Calculated properties

At the r2SCAN+D3(BJ)-ATM level, the (100) facet of La3Cu2Sn2 (space group Immm, No. 71) (film thickness 10.9 Å) shows a work function of 3.46 eV.
According to r2SCAN+SOC, the (100) facet of CaCu2As2 (space group P4/nmm, No. 129) (film thickness 8.2 Å) has a work function of 4.31 eV.
At the r2SCAN+D3(BJ)+SOC level, the (11-20) surface of TiTa2WN4 (space group P3m1) (7.2 Å film) shows a work function of 4.48 eV.
At the GGA-PBEsol level, the (110) facet of MoCoGa (space group I4mm, No. 107) (film thickness 13.7 Å) shows a work function of 4.46 eV.